According to r²SCAN, Ag2NiGaF8 (space group Cmmm) has a density of states within about 0.4 eV of the Fermi level of 0.322 states/eV per atom, a spin polarisation near the Fermi level of 50.10 % and a largest spin moment on one atom of 1.541 μB.
According to r²SCAN, the Al4Mo(100) surface (space group I4/m) (slab thickness = 16.4 Å) has a work function of 4.63 eV.
At the r²SCAN+SOC level, the V_{Ir}^{0} defect (site 2 of 3) in InIr4Sr2Ge3 (space group P-4m2) (pure-element reservoirs, 30-atom supercell) (remark: doubtful: it includes the strain energy of another functional's geometry) shows a formation energy of 1.31 eV.
At the vdW-DF-cx level, Sn substituting for Bi in CsKPb2Bi2 (space group Cm) (1 in 12) (remark: doubtful: it includes the strain energy of another functional's geometry) shows a substitution energy of 0.05 eV.